crystal	space group	case	functional	remark	γ_surf [J/m2]
Ni3BaP2	C2/m, no. 12	(100) surface plane, t_film = 19.8 Å	HSE06	doubtful: it includes the strain energy of another functional's geometry	1.05
SnCu3	Pm-3m, no. 221	(111) surface plane, t_film = 4.4 Å	HSE06	doubtful: it includes the strain energy of another functional's geometry	0.80
Nb2CN	Cmc21, no. 36	(110) surface plane, t_film = 4.1 Å	r2SCAN	-	2.50
Mg2C3	C2/m, no. 12	(100) surface plane, t_film = 18.6 Å	PET-MAD-S 1.6 (machine-learned potential)	-	1.72
Mg3Y3RhPd2	P-62m	(10-10) surface, 12.6 Å film	r²SCAN+D3(BJ)-ATM	-	1.33
FeCo2Ni	R3m	(11-20) surface, 6.2 Å film	HSE06	doubtful: it includes the strain energy of another functional's geometry	1.82
CaAlAsO	P63mc	(11-20) surface, 3.9 Å film	LDA	doubtful: it includes the strain energy of another functional's geometry	0.86
Al2Zn2Mg	I4/mmm, no. 139	(100) surface plane, t_film = 9.7 Å	PBEsol	-	1.11
K3OBr	P4/mbm	(100) surface, 10.9 Å film	SCAN+rVV10	doubtful: it includes the strain energy of another functional's geometry	0.35
MnCrVTi	P4mm, no. 99	(110) surface plane, t_film = 10.2 Å	vdW-DF2	doubtful: it includes the strain energy of another functional's geometry	2.39
SnAu3In	Pmmn, no. 59	(100) surface plane, t_film = 7.4 Å	MS1	doubtful: it includes the strain energy of another functional's geometry	0.64
Cu6Ag	R-3, no. 148	(11-20) surface plane, t_film = 6.8 Å	PET-MAD-S 1.6 (machine-learned potential)	-	1.65
Mo3Nb2Ti	Cmm2, no. 35	(010) surface plane, t_film = 4.5 Å	LDA	doubtful: it includes the strain energy of another functional's geometry	2.84
ZnCd4S4Te	R3m, no. 160	(11-20) surface plane, t_film = 4.1 Å	HSE06	-	0.22
AlW4Nb5	P4/mmm, no. 123	(101) surface plane, t_film = 6.4 Å	PBEsol	-	3.31
Cu3YMg3	P63/m, no. 176	(0001) surface plane, t_film = 10.9 Å	SOGGA	doubtful: it includes the strain energy of another functional's geometry	1.17